Computed values

Calculations on Al₂In₂P₃Sb [Pmm2, orthorhombic] with DFT (LDA) yield a bulk modulus B0 of 71 GPa.